crystal; case; functional; zero-point energy [eV]
gaseous BOI; name: iodooxoboron; ωB97X-D3(BJ); 0.199